DFT results

According to DFT-LDA, Al$_2$B$_3$P$_4$As (space group R3m, no. 160) (remark: without LO-TO splitting) has an ω$_{max}$(Γ) of 771 cm^-1.
According to optPBE-vdW, HfTiAu2 (space group P4mm) (remark: without LO-TO splitting) has an ω$_{max}$(Γ) of 240 cm^-1.